TaTiCrRu (P4mm) | PBEsol | lowest zone-centre optic mode frequency (negative when imaginary) 129.4 cm^-1
La2ZnTiO6 (R-3) | r²SCAN | lowest zone-centre optic mode frequency (negative when imaginary) -30.45 cm^-1 | one-third of the trace of the high-frequency dielectric tensor 5.177 | mean long-wavelength refractive index 2.275 | birefringence (ne − no) -0.076
Nb2Ni3 (Immm) | r²SCAN | lowest zone-centre optic mode frequency (negative when imaginary) 91.74 cm^-1
ScZrAl (I4mm) | PET-OMat-S (machine-learned potential) | lowest zone-centre optic mode frequency (negative when imaginary) 154.9 cm^-1
Ge3Si2 (R-3m), (0001) plane strained biaxially by +1.5% | PBEsol | lowest zone-centre optic mode frequency (negative when imaginary) 51.00 cm^-1
FeIr2Rh (I-4m2), under an applied pressure of 6 GPa | r²SCAN | lowest zone-centre optic mode frequency (negative when imaginary) 138.7 cm^-1
LiAgSO4 (I-4) | HSE06 | lowest zone-centre optic mode frequency (negative when imaginary) 85.92 cm^-1
ZnIn2O4 (Imma) | PBEsol | lowest zone-centre optic mode frequency (negative when imaginary) 90.76 cm^-1 | mean phonon thermal conductivity κph at a temperature of 300 K 11.34 W m-1 K-1 | κl,avg (300 K, no isotope scattering) 11.39 W m-1 K-1